Q: What does r2SCAN shifted to the HSE06 gap give for BaF11NaZr2 (I4_1/a, tetragonal)?
A: The refractive index at long wavelengths is 1.55, the electronic permittivity is 2.39, the refractive index at 589 nm is 1.56, the birefringence at long wavelengths is 0.015, the birefringence at 589 nm is 0.016 and the Abbe number is 83.

Q: What does r2SCAN+U+rVV10 shifted to the HSE06 gap give for Cs2MoBr4Cl2 (C2/m)?
A: The refractive index at long wavelengths is 2.04, the electronic permittivity is 4.17, the refractive index at 589 nm is 2.02, the birefringence at long wavelengths is 0.053, the birefringence at 589 nm is 0.653 and the onset of direct absorption at 1 per μm is 1.40 eV.

Task: estimate the r2SCAN shifted to the HSE06 gap + spin-orbit coupling result for BiF6K2Na (P2_1/c, monoclinic).
Answer: refractive index at long wavelengths 1.54, electronic permittivity 2.37, refractive index at 589 nm 1.56, birefringence at long wavelengths 0.006, birefringence at 589 nm 0.006 and Abbe number 36

Task: estimate the r2SCAN+U shifted to the HSE06 gap result for CsO8P2W (C2/m, monoclinic).
Answer: refractive index at long wavelengths 1.81, electronic permittivity 3.26, refractive index at 589 nm 1.83, birefringence at long wavelengths 0.034, birefringence at 589 nm 0.117 and onset of direct absorption at 1 per μm 1.86 eV

Task: estimate the r2SCAN+rVV10 shifted to the HSE06 gap result for AgCl6Cs2Ru (Fm-3m, cubic).
Answer: refractive index at long wavelengths 2.03, electronic permittivity 4.10, refractive index at 589 nm 2.21, onset of direct absorption at 1 per μm 2.10 eV, calculated onset above band gap 0.00 eV and onset of direct absorption at 10 per μm 4.16 eV

Task: estimate the r2SCAN+rVV10 shifted to the HSE06 gap result for C26H32N6NiO8 (P-1).
Answer: refractive index at long wavelengths 1.78, electronic permittivity 3.17, refractive index at 589 nm 1.83, birefringence at long wavelengths 0.095, birefringence at 589 nm 0.101 and Abbe number 24

Task: estimate the r2SCAN shifted to the HSE06 gap result for Mg3HgS4 (Pmn21).
Answer: refractive index at long wavelengths 2.13, electronic permittivity 4.55, refractive index at 589 nm 2.24, birefringence at long wavelengths 0.017, birefringence at 589 nm 0.022 and Abbe number 14

Q: What does r2SCAN+rVV10 shifted to the HSE06 gap give for Cl8InNaSr2 (P2/m, monoclinic)?
A: The refractive index at long wavelengths is 1.68, the electronic permittivity is 2.83, the refractive index at 589 nm is 1.71, the birefringence at long wavelengths is 0.024, the birefringence at 589 nm is 0.026 and the Abbe number is 40.

Task: estimate the r2SCAN shifted to the HSE06 gap result for CuO4Tc (Cmcm, orthorhombic).
Answer: refractive index at long wavelengths 3.19, electronic permittivity 10.2, refractive index at 589 nm 3.59, birefringence at long wavelengths 0.411, birefringence at 589 nm 2.421 and onset of direct absorption at 1 per μm 1.13 eV

Task: estimate the r2SCAN+rVV10 shifted to the HSE06 gap result for CsCuS2Zn (Cmme, orthorhombic).
Answer: refractive index at long wavelengths 2.17, electronic permittivity 4.69, refractive index at 589 nm 2.25, birefringence at long wavelengths 0.102, birefringence at 589 nm 0.139 and Abbe number 18

Q: What does r2SCAN shifted to the HSE06 gap give for CsDy2CuS4 (Cmcm)?
A: The refractive index at long wavelengths is 2.37, the electronic permittivity is 5.63, the refractive index at 589 nm is 2.53, the birefringence at long wavelengths is 0.120, the birefringence at 589 nm is 0.146 and the onset of direct absorption at 1 per μm is 3.35 eV.

Q: What does r2SCAN+U shifted to the HSE06 gap give for C2Fe2O7 (P321, trigonal)?
A: The refractive index at long wavelengths is 1.58, the electronic permittivity is 2.51, the refractive index at 589 nm is 1.62, the birefringence at long wavelengths is 0.051, the birefringence at 589 nm is 0.069 and the Abbe number is 21.

Q: What does r2SCAN shifted to the HSE06 gap give for BaO4S (Cmcm, orthorhombic)?
A: The refractive index at long wavelengths is 1.59, the electronic permittivity is 2.52, the refractive index at 589 nm is 1.60, the birefringence at long wavelengths is 0.030, the birefringence at 589 nm is 0.032 and the Abbe number is 76.
Experimentally, BaO4S (barite, Pnma) has a refractive index of 1.636. Experimentally, BaO4S (barytes, Pnma) has a size of the birefringence of 0.012 (at 589 nm, gamma minus alpha).

Task: estimate the r2SCAN+rVV10 shifted to the HSE06 gap result for Ac2PrRb3S6 (C2/m, monoclinic).
Answer: refractive index at long wavelengths 2.09, electronic permittivity 4.37, refractive index at 589 nm 2.18, birefringence at long wavelengths 0.093, birefringence at 589 nm 0.115 and Abbe number 16

Q: What does r2SCAN shifted to the HSE06 gap give for Ba2NbO6Tb (I4/m, tetragonal)?
A: The refractive index at long wavelengths is 2.06, the electronic permittivity is 4.23, the refractive index at 589 nm is 2.11, the birefringence at long wavelengths is 0.009, the birefringence at 589 nm is 0.010 and the Abbe number is 31.

Q: What does r2SCAN shifted to the HSE06 gap give for H6LiMnSr2 (Fm-3m, cubic)?
A: The refractive index at long wavelengths is 2.08, the electronic permittivity is 4.31, the refractive index at 589 nm is 2.15, the Abbe number is 21, the onset of direct absorption at 1 per μm is 3.56 eV and the calculated onset above band gap is 0.22 eV.

Task: estimate the r2SCAN+rVV10 shifted to the HSE06 gap result for Cl2F2K2Pb (I4/mmm, tetragonal).
Answer: refractive index at long wavelengths 1.68, electronic permittivity 2.81, refractive index at 589 nm 1.71, birefringence at long wavelengths 0.106, birefringence at 589 nm 0.117 and Abbe number 26

Q: What does r2SCAN+rVV10 shifted to the HSE06 gap give for Ag2Fr2Se4Ti (C222, orthorhombic)?
A: The refractive index at long wavelengths is 2.34, the electronic permittivity is 5.46, the refractive index at 589 nm is 2.54, the birefringence at long wavelengths is 0.068, the birefringence at 589 nm is 0.087 and the onset of direct absorption at 1 per μm is 2.73 eV.

Task: estimate the r2SCAN+rVV10 shifted to the HSE06 gap result for C17H8Fe2O5 (P-1, triclinic).
Answer: refractive index at long wavelengths 2.00, electronic permittivity 4.00, refractive index at 589 nm 2.12, birefringence at long wavelengths 0.210, birefringence at 589 nm 0.318 and Abbe number 8.9

Q: What does r2SCAN+rVV10 shifted to the HSE06 gap give for Cs2NbI2Br4 (I4/mmm)?
A: The refractive index at long wavelengths is 2.09, the electronic permittivity is 4.39, the refractive index at 589 nm is 2.01, the birefringence at long wavelengths is 0.105, the birefringence at 589 nm is 0.015 and the onset of direct absorption at 1 per μm is 1.55 eV.

Task: estimate the r2SCAN shifted to the HSE06 gap + spin-orbit coupling result for Cs2PbZn (Cmcm, orthorhombic).
Answer: refractive index at long wavelengths 3.32, electronic permittivity 11.0, refractive index at 589 nm 2.79, birefringence at long wavelengths 0.880, birefringence at 589 nm 0.691 and onset of direct absorption at 1 per μm 0.97 eV

Q: What does r2SCAN shifted to the HSE06 gap give for AgBa2H6Na (Fm-3m, cubic)?
A: The refractive index at long wavelengths is 2.32, the electronic permittivity is 5.39, the refractive index at 589 nm is 2.67, the onset of direct absorption at 1 per μm is 1.95 eV, the calculated onset above band gap is 0.10 eV and the onset of direct absorption at 10 per μm is 2.86 eV.

Q: What does r2SCAN shifted to the HSE06 gap give for Sr(NO2)2·H2O (P2_1, monoclinic)?
A: The refractive index at long wavelengths is 1.59, the electronic permittivity is 2.52, the refractive index at 589 nm is 1.61, the birefringence at long wavelengths is 0.074, the birefringence at 589 nm is 0.078 and the Abbe number is 37.
As measured, Sr(NO2)2(H2O) (phase not stated) has a refractive index of 1.588 (at 589 nm).

Task: estimate the r2SCAN shifted to the HSE06 gap result for O3ScY (Ibca, orthorhombic).
Answer: refractive index at long wavelengths 1.94, electronic permittivity 3.76, refractive index at 589 nm 1.97, birefringence at long wavelengths 0.012, birefringence at 589 nm 0.013 and Abbe number 40

Q: What does r2SCAN+rVV10 shifted to the HSE06 gap give for MgO6TeW (R3, rhombohedral)?
A: The refractive index at long wavelengths is 2.03, the electronic permittivity is 4.13, the refractive index at 589 nm is 2.09, the birefringence at long wavelengths is 0.203, the birefringence at 589 nm is 0.224 and the Abbe number is 25.

Q: What does r2SCAN shifted to the HSE06 gap give for ThNiSn (F-43m)?
A: The refractive index at long wavelengths is 4.97, the electronic permittivity is 24.7, the refractive index at 589 nm is 3.57, the onset of direct absorption at 1 per μm is 0.63 eV, the calculated onset above band gap is 0.06 eV and the onset of direct absorption at 10 per μm is 0.95 eV.

Task: estimate the r2SCAN shifted to the HSE06 gap result for KLuMo2O8 (P-3m1, trigonal).
Answer: refractive index at long wavelengths 1.82, electronic permittivity 3.32, refractive index at 589 nm 1.86, birefringence at long wavelengths 0.042, birefringence at 589 nm 0.043 and Abbe number 30

Task: estimate the r2SCAN+U shifted to the HSE06 gap result for Na4Ni7O24P6 (Cm, monoclinic).
Answer: refractive index at long wavelengths 1.68, electronic permittivity 2.83, refractive index at 589 nm 1.70, birefringence at long wavelengths 0.037, birefringence at 589 nm 0.039 and Abbe number 54

Task: estimate the r2SCAN shifted to the HSE06 gap result for AlH6NaSr (F-43m, cubic).
Answer: refractive index at long wavelengths 1.87, electronic permittivity 3.49, refractive index at 589 nm 1.92, Abbe number 24, onset of direct absorption at 1 per μm 4.80 eV and calculated onset above band gap 1.17 eV

Q: What does r2SCAN+U shifted to the HSE06 gap give for Ba2NiWO6 (Fm-3m)?
A: The refractive index at long wavelengths is 2.16, the electronic permittivity is 4.67, the refractive index at 589 nm is 2.22, the Abbe number is 26, the onset of direct absorption at 1 per μm is 4.77 eV and the calculated onset above band gap is 0.23 eV.

Task: estimate the r2SCAN+U shifted to the HSE06 gap result for O4TaV (I4_1md, tetragonal).
Answer: refractive index at long wavelengths 2.24, electronic permittivity 5.03, refractive index at 589 nm 2.35, birefringence at long wavelengths 0.032, birefringence at 589 nm 0.002 and Abbe number 11

Task: estimate the r2SCAN+rVV10 shifted to the HSE06 gap result for Ba2ZnSnS5 (Cmc21).
Answer: refractive index at long wavelengths 2.41, electronic permittivity 5.80, refractive index at 589 nm 2.58, birefringence at long wavelengths 0.076, birefringence at 589 nm 0.118 and onset of direct absorption at 1 per μm 1.83 eV